CCSD(T)//ωB97X-D3(BJ) gives the gas-phase dissociation TiF(NMe2) → TiF + NMe2 (remark: not checked against measurements) a dissociation energy at 0 K of 3.79 eV.
PBEsol + a Boltzmann size-effect model predicts that Mg2Ni3P in R-3m, no. 166 (averaged over orientations, single crystal with fully diffuse surfaces) (remark: not checked against measurements; its bulk resistivity comes from a calculation that missed its lab check) has an electrical resistivity as a 5 nm thin film at 295 K of 32.9 μΩ-cm, an electrical resistivity as a 10 nm thin film at 295 K of 26.0 μΩ-cm, an electrical resistivity as a 20 nm thin film at 295 K of 22.5 μΩ-cm and an electrical resistivity as a 50 nm thin film at 295 K of 20.4 μΩ-cm.
r2SCAN meta-GGA predicts that an Cu atom dissolved interstitially in amorphous MgSiO3 (charge 0, mean over cells) (remark: a learned potential made the glass) has a q_Bader(Cu) at the migration saddle of 0.24 e, a M_tot (migration transition state) of 1 Bohr magnetons, a d_min(Cu–X), X = any atom, migration saddle point of 1.96 Å and a transition-state strain energy of the glass matrix for migration of 1.45 eV.
binary-encounter-Bethe (BEB) theory on Hartree-Fock orbitals with an ωB97M-V threshold gives gaseous BCl2(NSi2H6) (name: dichloro(disilylamino)borane) (remark: not checked against measurements) a total electron impact ionisation cross-section at 12 eV of 0.187 Å², a total electron impact ionisation cross-section at 15 eV of 1.71 Å², a total electron impact ionisation cross-section at 20 eV of 5.77 Å², a total electron impact ionisation cross-section at 30 eV of 11.6 Å², a total electron impact ionisation cross-section at 50 eV of 16.2 Å² and a total electron impact ionisation cross-section at 70 eV of 16.9 Å².
PBE0-D3(BJ)/SMD//B3LYP-D4 gives the reaction in which H2PO4⁻ helps water split the Si–N bond of the silicon nitride model fragment Si(NH2)2(OH)-NHSiH3 in an aqueous medium (3 further explicit waters, etchant at 1 mol/L, associative path) (remark: this method missed its lab check) a Gibbs energy of the seventh transition state relative to the separated reactants (H transfer, 25 °C) of -9.1 kJ/mol, a Gibbs free energy of intermediate 7 (adduct) relative to the separated reactants at 25 °C of -19.4 kJ/mol, a Gibbs energy of the eighth transition state relative to the separated reactants (Si-N breaks, 25 °C) of -3.6 kJ/mol and a product-complex free energy at 25 °C, referenced to the free reactants of -60.7 kJ/mol.
optB88-vdW//rev-vdW-DF2 gives the reaction Ru(Me-amd)* → Ru(CH3NC(CH3)NCH2)* + H* on Ru/Si-terminated CsCl-type RuSi(110) (Me-amd: N,N'-dimethylacetamidinate) (remark: this method puts whole depositions too far uphill) an energy change of the surface reaction, each species adsorbed on its own of 0.12 eV.
r²SCAN + Boltzmann transport with a constant mean free path predicts that CaPdSi in P2_1/c, no. 14 (r2SCAN structure, axes b < a < c) (remark: this method missed its lab check; the bands' parts of the mean Hall coefficient nearly cancel, so unequal scattering could change even its sign) has a Hall carrier density at 295 K from the absolute value of the average Hall coefficient of 14.4 ×10²² cm⁻³ and a Hall mobility μH at 295 K per nanometer of mean free path of 0.165 cm² V⁻¹ s⁻¹.
B2GP-PLYP-D3(BJ)//ωB97X-D3(BJ) predicts that the polar dissociation of an isolated AlCl(SH) molecule to AlCl⁺ and SH⁻ by electron impact (remark: not checked against measurements) has a thermochemical onset at 0 K of 8.97 eV.
transition-state theory on rev-vdW-DF2//r²SCAN+rVV10 gives the etch step (*O)3SiBr + HCl(g) → (*O)3SiCl + HBr(g) (HCl replacing Br) on α-cristobalite SiO2(101) slab terminated by 4.9 single Si–OH groups per nm² of surface (1.63 nm² cell) (remark: r2SCAN+rVV10 missed its lab check on barriers) a log10 of the elementary-step rate per free surface site in s⁻¹ from the gas at p = 1 Torr and T = 25 °C of -21.3, a log10 of the elementary-step rate per free surface site in s⁻¹ from the gas at p = 1 Torr and T = 250 °C of -11.1, a log10 of the elementary-step rate per free surface site in s⁻¹ from the gas at p = 1 Torr and T = 600 °C of -5.6, a log10 of the forward rate constant (s⁻¹) at 25 °C, starting from the adsorbed reactant of -17.7, a log10 of the forward rate constant (s⁻¹) at 250 °C, starting from the adsorbed reactant of -4.8 and a log10 of the forward rate constant (s⁻¹) at 600 °C, starting from the adsorbed reactant of 2.1.
DD-PBE0 predicts that O-site Cl in amorphous In-Ga mixed oxide ([In]:[Ga] = 1:1) (at an O site originally bonded to Ga at 1.84 Å, Ga at 1.86 Å, In at 2.08 Å, Fermi level at the conduction band minimum, against ½Cl2 and ½O2) (remark: a learned potential made the glass; not checked against measurements; one site in one model; the ion has left its site, so it's more like an interstitial near a neutral vacancy) has an E_f (q = -1) of 3.67 eV.
B2GP-PLYP-D3(BJ)//ωB97X-D3(BJ) gives gaseous ScCl2(OMe) (name: dichloro(methoxo)scandium) (remark: not checked against measurements) a vertical IP of 11.00 eV, an adiabatic ionization energy of 10.21 eV, a vertical electron affinity (VEA) of 0.90 eV, an EA_adiab of 1.12 eV and a negative-ion vertical detachment energy of 1.35 eV.
r²SCAN+rVV10 on rev-vdW-DF2 geometries predicts that an ordered monolayer of the sulfonic acid C12H26O3S (R-SO3H → RSO3* + H*, R = dodecyl, H* on a surface anion) on pristine m-ZrO2(-111) (2.25 molecules per nm², 1 per cell) (remark: not checked against measurements) has a SAM formation energy per molecule vs the unfunctionalized surface and gas-phase precursor (negative if exothermic) of -4.19 eV.
BEEF-vdW on rev-vdW-DF2 geometries predicts that an ordered monolayer of the thiol C10H5F17S (R-SH → RS* + H*, R = 1H,1H,2H,2H-perfluorodecyl, H* on a surface anion) on pristine anatase TiO2(101) (3.45 molecules per nm², 2 per cell) (remark: not checked against measurements; protons moved, so the layer isn't quite the equation's product) has a SAM formation energy per molecule vs the unfunctionalized surface and gas-phase precursor (negative if exothermic) of -1.36 eV.
PBEsol (partly with r²SCAN force constants) + T-matrix and Boltzmann transport predicts that a substitutional Li atom in diamond (C) (charge +1, 2 unpaired electrons, Li relaxed off the site, no free-carrier scattering, 1e20 defects/cm³) (remark: the same calculation in r2SCAN missed its lab check on dopants that give free carriers; leaves out scattering by the defect's spin or reorientation; from a small supercell, whose images affect the defect strongly; rough, as a distortion around the defect is nearly unstable) has an average phonon-defect relaxation rate 1/τ at 4 THz, mass mismatch only of 0.0078 ns⁻¹, an average phonon-defect relaxation rate 1/τ at 6 THz, mass mismatch only of 0.040 ns⁻¹, an average phonon-defect relaxation rate 1/τ at 8 THz, mass mismatch only of 0.13 ns⁻¹, an average phonon-defect relaxation rate 1/τ at 12 THz, mass mismatch only of 0.71 ns⁻¹, an average phonon-defect relaxation rate 1/τ at 16 THz, mass mismatch only of 3.2 ns⁻¹ and an average phonon-defect relaxation rate 1/τ at 24 THz, mass mismatch only of 14 ns⁻¹.
r²SCAN+rVV10 gives an m-HfO2 (001) slab in vacuum (P21/c, 3 cation layers) (bare) (remark: not checked against measurements; it may have no barrier to the lower form; only metastable) a size of the in-plane polar shift between the cation and anion sublattices in the middle of the film of 0.047 Å and an out-of-plane polar displacement of cations relative to anions at the film centre (magnitude) of 0.005 Å.
ωB97X-D3(BJ) predicts that gaseous BCl2(NMe2)⁺ (doublet, cation of: dichloro(dimethylamino)borane) has a B Hirshfeld charge of 0.24 e, a Hirshfeld charge on each Cl atom of 0.07 e, a Hirshfeld partial charge of the N(CH3)2 ligand of 0.62 e, a Hirshfeld spin on B of 0.04, a spin population (Hirshfeld) of each chlorine atom of 0.03 and a Hirshfeld spin population of the NMe2 group of 0.90.
ωB97M-V/SMD//B3LYP-D4 gives the first transition state in the aqueous cleavage of the Si-C bond of Si(CH2SiH3)F2-CH2SiH3 (a cluster model of SiC or SiCO) by OH⁻ (3 further explicit waters, etchant at 1 mol/L, associative path; at this point: Si-O forms and H transfer) a bond order (Wiberg) of the Si–C linkage to the departing fragment of 0.81, a charge of the central Si in Knizia's intrinsic atomic orbital scheme of 1.78 e, a leaving C atom charge (IAO) of -1.11 e and a Wiberg bond index of the forming Si–O bond of 0.17.
ωB97X-D3(BJ) predicts that the gas-phase reaction RuO4 + SiF(OSiH3)3 → RuO3(OSi(OSiH3)3)F (second reactant: a molecular model of a fluoride; surface modeled: silica) has an activation entropy at 298 K and 1 bar relative to the separated reactants on the singlet surface of -182.5 J/(mol K) and a ZPE correction to the singlet barrier height measured from the isolated reactants of 3.6 kJ/mol.
scalar-relativistic Hartree-Fock gives an isolated neutral C–F atom pair (lowest electronic state found, head-on collision, by centre-of-mass energy) (remark: not checked against measurements) a closest-approach distance at 1000 eV of 0.2291 Å and a closest-approach distance at 3000 eV of 0.1255 Å.
HSE06 ΔSCF on r²SCAN+rVV10 geometries predicts that a Si atom (in Cl2Si; bonded to 2 Cl, and to 2 Si of the surface) of reacted SiCl2 (inserted into a surface Si-Si bond) on (2×1)-reconstructed Si(100) surface with each dimer atom capped by one H (coverage 0.85 per nm²) (remark: not checked against measurements; other products may be lower) has a Si 2p3/2 XPS peak shift in binding energy, referenced to Si with 2 bonded Cl neighbours in SiCl2 vapour of -3.63 eV.
r2SCAN meta-GGA predicts that a vacancy of In in bixbyite In2O3 in Ia-3 (on the In site with 6 O neighbours at a mean 2.19 Å, net spin 0 μB at charge -1 and 1 μB at charge -2, in a metastable form at charge -1) (remark: one charge is never the lowest (negative U); a lower electronic state was found; less sure for a partly filled level; the host also self-traps holes; such energies were too low in their lab check) has a vertical transition energy for radiative hole capture, initial charge state -2 of 0.11 eV and a vertical hole photoionization energy of the defect in charge state -1 of 0.76 eV.
LAK on r²SCAN geometries predicts that an In atom (neighbours O at 2.05, 2.06, 2.16, 2.25, 2.37 and 2.51 Å; nearest metal Zn at 3.24 Å; 2.63 Å from the defect) at interstitial H (charge +1; as a hydroxyl; nearest metals Ga at 2.5 Å, In at 2.5 Å, In at 2.6 Å, Ga at 2.7 Å and In at 2.8 Å) in amorphous mixed oxide of indium, gallium and zinc in the atomic proportions 4:2:3 (remark: such values missed their lab check, which had only other elements; a learned potential made the glass) has a ¹¹⁵In nuclear quadrupole coupling constant (C_Q) of -345 MHz and a quadrupole asymmetry parameter η of 0.71.
r2SCAN meta-GGA predicts that the 12 O atoms (those within 4 Å of the defect) at an O vacancy (charge +2; the missing O was bonded to 1 In, 1 Ga and 2 Zn; nearest metals Zn at 1.8 Å, In at 2.3 Å, Zn at 2.5 Å, Zn at 3.0 Å and Ga at 3.1 Å) in amorphous mixed oxide of indium, gallium and zinc in the atomic proportions 1:1:2 (remark: not checked against measurements; a learned potential made the glass; includes a lasting rearrangement of the glass; without the cell's charged background, about 0.2 eV higher per unit of positive charge) has a mean initial-state ΔEB(O 1s) relative to the same atoms with no defect of 0.11 eV.
r²SCAN+rVV10 gives the reaction Si-H + HF → Si-F + H2 of one molecule with one Si-H bond in a-SiC:H (42 at.% H, Si40C44H60) (at one 1.48 Å bond picked as typical, with the attacked Si bonded to 1 H and 3 C, and the leaving H to 1 Si) (remark: not checked against measurements; the glass is a bond-switching model) an insertion energy of the intact molecule from the gas phase to a site beside the bond in the empty glass of -0.37 eV.
B2GP-PLYP-D3(BJ)//ωB97X-D3(BJ) gives the gas-phase dissociative ionization e⁻ + CF3CF=CH2 → CH2CFCF2 + F⁺ + 2 e⁻ (parent molecule: 2,3,3,3-tetrafluoropropene) (remark: this method's mean absolute error is over its lab check's limit) a thermochemical onset at 0 K of 22.32 eV.
B2GP-PLYP-D3(BJ)//ωB97X-D3(BJ) gives gaseous Fe(allyl)2 (name: bis(allyl)iron) (remark: not checked against measurements; spin-contaminated) a vertical IP of 7.40 eV.
TASK on r²SCAN geometries predicts that Sb-substituted Si3Ge (P-4m2, 3.12% of Ge atoms replaced, dopant density 3.8×10²⁰ cm⁻³) (ordered alloy, periodic array of neutral dopants, at the undoped r2SCAN lattice, no spin-orbit coupling) (remark: not checked against measurements; the sampled k-points may miss some valleys) has a Fermi level position above the CBM of 0.359 eV.
r2SCAN meta-GGA gives Al2O3 in R-3c, no. 167 (corundum-type structure, in compression along [0001], other stresses relaxed) (remark: not checked against measurements; approximate; only a few wavevectors were tested) an ideal strength (true stress, limited by elastic instability) of 113.7 GPa and a compressive engineering strain at first instability of 22.9 %.
a collision-limit estimate on PBE0-D3(BJ) gives the gas-phase reaction BCl2Br → BClBr + Cl (remark: not checked against measurements) a log10(k∞,max/s⁻¹) at 200 °C of -36.3, a log10(k∞,max/s⁻¹) at 300 °C of -27.0 and a log10(k∞,max/s⁻¹) at 400 °C of -20.4.
r²SCAN+rVV10 gives Na on free-standing pristine graphene under +6% biaxial strain (tensile) (remark: this method missed its lab check) an Eb at the lowest-energy site, relative to the free atom (positive = bound) of 1.50 eV, a relative energy of the permeation transition state (reference: isolated atom) of 9.36 eV, a formation energy at the most stable site, referenced to bulk Na of -0.36 eV and a saddle-point energy for Na permeation through the sheet, relative to bulk Na of 10.50 eV.
HSE06 + Boltzmann transport with a constant mean free path predicts that CsCl-type LiPd (r2SCAN structure) (remark: the same calculation in r2SCAN missed its lab check) has a weak-field ordinary Hall coefficient at 295 K of -1.57 ×10⁻¹⁰ m³/C.
scalar-relativistic ωB97M-V gives an isolated neutral B–Y atom pair (lowest electronic state found, classical scattering by the repulsive part of the potential, by centre-of-mass energy) (remark: not checked against measurements) a σMT(E = 100 eV) of 2.42 Å², a σMT(E = 300 eV) of 1.35 Å², a σMT(E = 1000 eV) of 0.597 Å² and a σMT(E = 3000 eV) of 0.247 Å².